{"formula": "orthorhombic TaAu5", "sg": "Cmmm, orthorhombic", "xc": "r2SCAN+rVV10", "mean density of states in a window of roughly ±0.2 eV centred on EF [states/eV per atom]": 0.661}
{"formula": "rhombohedral PtAlO2", "sg": "R-3m, rhombohedral", "xc": "hybrid DFT (HSE06)", "volume per atom [Å³ per atom]": 10.3}
{"formula": "Fr2WOCl5", "sg": "I4mm", "case": "at 4 GPa", "xc": "r2SCAN+SOC", "theoretical Eg [eV]": 0.00}
{"formula": "trigonal Zr2Ni4ZnAl", "sg": "P-3m1, trigonal", "xc": "DFT (r2SCAN)", "volume per atom [Å³ per atom]": 14.4}
{"formula": "monoclinic Y10PN", "sg": "P2/m, monoclinic", "xc": "vdW-DF3-opt1", "mean density of states in a window of roughly ±0.4 eV centred on EF [states/eV per atom]": 1.189}
{"formula": "rhombohedral MgHgO2", "sg": "R-3m, rhombohedral", "case": "under 16 GPa pressure", "xc": "TM", "volume per atom [Å³ per atom]": 11.8}
{"formula": "tetragonal Mg4SeTe3", "sg": "I-42m, tetragonal", "xc": "PET-OMAD-S (machine-learned potential)", "volume per atom [Å³ per atom]": 31.4}
{"formula": "Sn3SiGe4", "sg": "R3m", "xc": "vdW-DF-cx", "remark": "doubtful: it includes the strain energy of another functional's geometry", "formation enthalpy [eV/atom]": 0.10}